Calculated properties

Formula; Space group; Case; Functional; Result
CuF2; -; free-standing 2D crystal; DFT-PBE; "⟨dNN⟩ 1.930 Å; geometric thickness (center to center of the outermost atoms) 1.876 Å; b 5.295 Å; average of the 4 shortest interatomic distances from the Cu site 1.932 Å"
ReMoO6; P4/mmm; biaxially strained by +2% in the (001) plane, cell otherwise fixed; DFT-PBEsol; "⟨dNN⟩ 1.901 Å; minimum distance from Mo to its nearest neighbors 1.917 Å; longest Mo bond length in the first coordination shell 1.926 Å"
GeS; -; free-standing 2D crystal, ε_biax = -3% in plane; DFT-PBE; "⟨dNN⟩ 2.431 Å; geometric thickness (center to center of the outermost atoms) 2.576 Å; minimum distance from Ge to its nearest neighbors 2.431 Å; longest Ge bond length in the first coordination shell 2.442 Å"
LaCu5; P6/mmm; keeping the LaCo5 lattice; DFT-PBEsol; "⟨dNN⟩ 2.494 Å; mean distance between the Cu site and its first-shell neighbors 2.438 Å"
VSeTe; P-6m2; keeping the MoSeTe lattice; rev-vdW-DF2; "⟨dNN⟩ 2.602 Å; average of the 6 shortest interatomic distances from the V site 2.602 Å"
Sr2FeNbO6; P4/mmm; keeping the Sr2AlNbO6 lattice; DFT-PBE; "⟨dNN⟩ 2.103 Å; average of the 6 shortest interatomic distances from the Fe site 1.979 Å"
VReS3Se; P3m1; keeping the WReS3Se lattice; PBE+D3(BJ); "⟨dNN⟩ 2.390 Å; average of the 6 shortest interatomic distances from the V site 2.413 Å"
SiGeP2O; P21; +1.5% biaxial strain in the (010) plane, other dimensions held; DFT (r2SCAN); "⟨dNN⟩ 1.922 Å; minimum distance from Ge to its nearest neighbors 1.831 Å; longest Ge bond length in the first coordination shell 1.831 Å"
Sc3Al2B3N8; Pmm2; keeping the Ga3Al2B3N8 lattice; PBE+D3(BJ); "⟨dNN⟩ 1.615 Å; average of the 3 shortest interatomic distances from the Sc site 1.903 Å"
HfSnSe4; -; sheet; DFT-PBE; "⟨dNN⟩ 2.706 Å; geometric thickness (center to center of the outermost atoms) 3.186 Å; a-axis length 3.778 Å; b 6.743 Å; average of the 3 shortest interatomic distances from the Se site 2.727 Å"
GeSi6C; P1; keeping the SnSi6C lattice; DFT-PBEsol; "⟨dNN⟩ 2.167 Å; average of the 4 shortest interatomic distances from the Ge site 2.458 Å"
Ca2FeO3Cl; -; sheet, +2% biaxial strain in its plane; DFT-PBE; "⟨dNN⟩ 2.206 Å; geometric thickness (center to center of the outermost atoms) 11.72 Å; minimum distance from Fe to its nearest neighbors 1.910 Å; longest Fe bond length in the first coordination shell 1.965 Å"
AuCu3Sn4; P-6m2; sheared by +1.8% between the [1-100] and [0001] axes; DFT-PBEsol; "⟨dNN⟩ 2.596 Å; minimum distance from Au to its nearest neighbors 2.647 Å; longest Au bond length in the first coordination shell 2.835 Å"
Ti3ReS7Te; P3m1; keeping the Mo3ReS7Te lattice; rVV10; "⟨dNN⟩ 2.451 Å; average of the 6 shortest interatomic distances from the Ti site 2.425 Å"
SbInSeTe2; -; free-standing 2D crystal; DFT-PBEsol; "⟨dNN⟩ 2.907 Å; geometric thickness (center to center of the outermost atoms) 6.754 Å; a-axis length 4.147 Å; average of the 6 shortest interatomic distances from the In site 2.899 Å"
HfTa2NbC4; P2/m; +1.5% shear strain between [010] and [001]; DFT (r2SCAN); ⟨dNN⟩ 2.235 Å
Suzuki phase Na6MnCl8; -; +3% uniaxial deformation along [110], cell otherwise fixed; DFT-PBEsol; "⟨dNN⟩ 2.669 Å; minimum distance from Mn to its nearest neighbors 2.525 Å; longest Mn bond length in the first coordination shell 2.534 Å"
Ti2VMoN2; Imm2; +2% uniaxial strain along [010], other dimensions held; DFT (r2SCAN); "⟨dNN⟩ 2.009 Å; minimum distance from Ti to its nearest neighbors 2.013 Å; longest Ti bond length in the first coordination shell 2.169 Å"
L12 Pd3Pt; -; keeping the Pd3Fe lattice; DFT-PBE; "⟨dNN⟩ 2.749 Å; average of the 12 shortest interatomic distances from the Pt site 2.749 Å"
HfGe2Si3N8; Cm; +2.4% uniaxial deformation along [001], cell otherwise fixed; DFT-PBEsol; "⟨dNN⟩ 1.877 Å; minimum distance from Hf to its nearest neighbors 2.070 Å; longest Hf bond length in the first coordination shell 2.141 Å"
Bi3Sb; Pm; +2.25% uniaxial strain along [001], other dimensions held; DFT-PBEsol; "⟨dNN⟩ 3.016 Å; minimum distance from Sb to its nearest neighbors 2.987 Å; longest Sb bond length in the first coordination shell 3.015 Å"
Sr2Ga3Al5; P2; -3.6% uniaxial strain along [001], other dimensions held; DFT-PBEsol; "⟨dNN⟩ 2.697 Å; minimum distance from Ga to its nearest neighbors 2.466 Å; longest Ga bond length in the first coordination shell 2.654 Å"
SrMnCO2; Pmmm; +2% uniaxial deformation along [100], cell otherwise fixed; DFT-PBEsol; "⟨dNN⟩ 2.076 Å; minimum distance from O to its nearest neighbors 1.938 Å; longest O bond length in the first coordination shell 1.977 Å"
Mn2PBr; P3m1; keeping the Mn2PI lattice; DFT-PBEsol; "⟨dNN⟩ 2.392 Å; average of the 4 shortest interatomic distances from the Br site 2.711 Å"